Within r²SCAN, P on Si's site with added H near the interface of nitrided SiO2 on the polar faces of 4H-SiC (interface 1 of nitrided SiO<sub>2</sub> on Si-face 4H-SiC (0001), 5.8 Å into the 4H-SiC) (remark: one site in one model; not checked against measurements) is found to have a ΔE<sub>r</sub> for passivation at E<sub>F</sub> = (E<sub>c</sub> + E<sub>v</sub>)/2 of 4H-SiC (atoms exchanged with H<sub>2</sub> molecules, negative = exothermic) of 2.03 eV.